First-principles data

r²SCAN gives LiBa4B3N6 in Im-3m a softest optical mode frequency at q = 0 (negative if unstable) of -171.9 1/cm, a ⟨ε∞⟩ of 4.085, an orientationally averaged refractive index in the long-wavelength limit of 2.021 and a birefringence (ne − no) of 0.000. r²SCAN gives BeCaBaSb₂ in #36 (under an applied pressure of 1.5 GPa) a softest optical mode frequency at q = 0 (negative if unstable) of 55.56 1/cm. GGA-PBEsol gives Zn₄AgInY₆ in #139 a softest optical mode frequency at q = 0 (negative if unstable) of 38.60 1/cm. LDA predicts that L12 Rh₃V (ε = +2.4% along [001], all other strain components zero) has a softest optical mode frequency at q = 0 (negative if unstable) of 102.0 1/cm.